Formula, Symmetry, Case, Method, Remark, Result
barium gold oxide BaAuO2, C2/m, "(110) slab, 14.7 Å film", PBEsol+D3(BJ), doubtful: it includes the strain energy of another functional's geometry, surface formation energy 1.4 J m⁻²
GaAl2N2P, P3m1, -, DFT-PBEsol, -, DOS within ~0.4 eV of E_F 0.082 states/eV per atom
ScHfP2, I41/amd, "(110) surface, 9.2 Å film", HISS, doubtful: it includes the strain energy of another functional's geometry, surface formation energy 1.8 J m⁻²
Cd2SeTe, P4/nmm, -, DFT (LDA), doubtful: it includes the strain energy of another functional's geometry, E_form -0.3 eV atom⁻¹
barium titanium oxide Ba2Ti2O5, P4/mmm, -, hybrid DFT (HSE06), -, DOS within ~0.4 eV of E_F 0.281 states/eV per atom
tungsten chromium platinum nitride WCr2PtN, P4/mmm, "neutral Cr_W defect, 40-atom cell", DFT (r2SCAN), -, mean radial displacement of the defect's first coordination shell (positive outward) -0.049 Å; maximum host-atom displacement 0.064 Å
intermetallic Co2PtNi4(100) surface, Imm2, 6.3 Å film, BEEF-vdW, doubtful: it includes the strain energy of another functional's geometry, surface formation energy 2.2 J m⁻²
rubidium sodium manganese oxide Rb2NaMnO4, P2_1/m, "(010) slab, 5.9 Å film", DFT (r2SCAN), -, EA 1.5 eV